Simulation summary

Crystal  System  Theory  Remark  Result
a-InGaZnO$_{4}$ cooled at a rate of 3 × 10¹² K/s  In atom (neighbours O at 2.17, 2.17, 2.20, 2.20 and 2.20 Å; H at 1.94 Å; nearest metal Zn at 2.99 Å; 1.94 Å from the defect) at an O vacancy holding one H (charge 0; as H on metal; the missing O was bonded to 2 In and 1 Ga; nearest metals Ga at 1.7 Å, In at 2.0 Å, In at 2.4 Å, Ga at 3.3 Å and Zn at 3.4 Å)  DFT-r2SCAN  a learned potential made the glass; it may ionize in a larger cell; this form is never the stable one in HSE06  spin-up minus spin-down s-electron count in the atomic PAW sphere 0.016 electrons; p-orbital spin population in the atom's PAW sphere 0.016 electrons; d component of the site-projected spin magnetisation (PAW sphere) 0.004 electrons
amorphous oxide of Ga and Zn in the atomic ratio 5:1  H atom (neighbours Ga at 1.74 Å (which has 4 O), Zn at 1.74 Å (3 O); nearest O at 2.52 and 2.54 Å) at an O vacancy holding one H (charge 0; as H on metal; the missing O was bonded to 2 Ga and 2 Zn; nearest metals Zn at 1.8 Å, Ga at 1.9 Å, Ga at 2.0 Å, Zn at 2.2 Å and Ga at 3.3 Å)  DFT-r2SCAN  a learned potential made the glass; it may ionize in a larger cell; this form is never the stable one in HSE06  spin-up minus spin-down s-electron count in the atomic PAW sphere 0.028 electrons
amorphous 1:3:6 indium-gallium-zinc oxide  In atom (neighbours O at 2.05, 2.07, 2.16 and 2.18 Å; nearest metal Zn at 3.04 Å; 3.99 Å from the defect) at an O vacancy holding one H (charge 0; as H on metal; the missing O was bonded to 2 Ga and 2 Zn; nearest metals Ga at 1.8 Å, Ga at 2.1 Å, Zn at 2.5 Å, Zn at 2.9 Å and Zn at 2.9 Å)  HSE06 on r2SCAN geometries  a learned potential made the glass; this form is never the stable one in HSE06  spin-up minus spin-down s-electron count in the atomic PAW sphere 0.018 electrons; p-orbital spin population in the atom's PAW sphere 0.021 electrons; d component of the site-projected spin magnetisation (PAW sphere) 0.012 electrons
amorphous 1:1:4 indium-gallium-zinc oxide  O atom (neighbours Ga at 1.84 Å (which has 4 O), Ga at 1.85 Å (3 O), Zn at 1.95 Å (4 O); 2.91 Å from the defect) at an O vacancy with one H 2.5 Å away (charge 0; as H on metal; the missing O was bonded to 1 In, 1 Ga and 2 Zn; the metals nearest to the vacant site are Ga at 1.8 Å, Zn at 2.1 Å, In at 2.4 Å, Zn at 2.5 Å and Ga at 3.3 Å)  DFT-r2SCAN  a learned potential made the glass; this form is never the stable one in HSE06  spin-up minus spin-down s-electron count in the atomic PAW sphere 0.003 electrons; p-orbital spin population in the atom's PAW sphere 0.059 electrons